Q: What does HSE06 with r2SCAN's spin-orbit shift give for a bilayer with GaSe on top of PbFI?
A: The calculated band gap of the bottom layer is 2.774 eV and the calculated band gap of the top layer is 2.983 eV.

Q: What does HSE06 with r2SCAN's spin-orbit shift give for a bilayer with MoO3 on top of ZrNCl (remark: unreliable, as it has next to no gap)?
A: The calculated band gap of the bottom layer is 2.881 eV and the calculated band gap of the top layer is 3.037 eV.

Task: estimate the HSE06 with r2SCAN's spin-orbit shift result for WSTe on MoSeS (remark: unreliable, as it has next to no gap).
Answer: calculated band gap of the bottom layer 1.938 eV and calculated band gap of the top layer 1.649 eV

Q: What does HSE06 with r2SCAN's spin-orbit shift give for a bilayer with MoSi2N4 on top of SnS?
A: The calculated band gap of the bottom layer is 2.126 eV and the calculated band gap of the top layer is 2.396 eV.

Q: What does HSE06 with r2SCAN's spin-orbit shift give for a bilayer with WTeSe on top of PtS2?
A: The calculated band gap of the bottom layer is 2.621 eV and the calculated band gap of the top layer is 1.493 eV.

Q: What does HSE06 with r2SCAN's spin-orbit shift give for a bilayer with PtS2 on top of WS2?
A: The calculated band gap of the bottom layer is 2.044 eV and the calculated band gap of the top layer is 2.621 eV.

Q: What does HSE06 with r2SCAN's spin-orbit shift give for a bilayer with GaSe on top of CdPSe3?
A: The calculated band gap of the bottom layer is 2.368 eV and the calculated band gap of the top layer is 2.983 eV.

Task: estimate the HSE06 with r2SCAN's spin-orbit shift result for a bilayer with MoSSe on top of ZrSe2.
Answer: calculated band gap of the bottom layer 1.075 eV and calculated band gap of the top layer 1.938 eV

Task: estimate the HSE06 with r2SCAN's spin-orbit shift result for a bilayer with SnS on top of Sb2Te3.
Answer: calculated band gap of the bottom layer 0.718 eV and calculated band gap of the top layer 2.126 eV

Q: What does HSE06 with r2SCAN's spin-orbit shift give for a bilayer with PtSeS on top of HfSSe?
A: The calculated band gap of the bottom layer is 1.411 eV and the calculated band gap of the top layer is 2.111 eV.

Q: What does HSE06 with r2SCAN's spin-orbit shift give for a bilayer with MoSe2 on top of InSe?
A: The calculated band gap of the bottom layer is 2.388 eV and the calculated band gap of the top layer is 1.795 eV.

Task: estimate the HSE06 with r2SCAN's spin-orbit shift result for a bilayer with WTe2 on top of PdSe2.
Answer: calculated band gap of the bottom layer 2.252 eV and calculated band gap of the top layer 1.139 eV

Q: What does HSE06 with r2SCAN's spin-orbit shift give for a bilayer with Mo0.5W0.5Se2 on top of PtS2?
A: The calculated band gap of the bottom layer is 2.621 eV and the calculated band gap of the top layer is 1.759 eV.

Q: What does HSE06 with r2SCAN's spin-orbit shift give for TiNBr on MoSeS?
A: The calculated band gap of the bottom layer is 1.938 eV and the calculated band gap of the top layer is 1.597 eV.

Task: estimate the HSE06 with r2SCAN's spin-orbit shift result for a bilayer with GaGeTe on top of PtSeS.
Answer: calculated band gap of the bottom layer 2.111 eV and calculated band gap of the top layer 1.585 eV

Q: What does HSE06 with r2SCAN's spin-orbit shift give for a bilayer with WSi2N4 on top of In2Se3-tet?
A: The calculated band gap of the bottom layer is 1.504 eV and the calculated band gap of the top layer is 2.730 eV.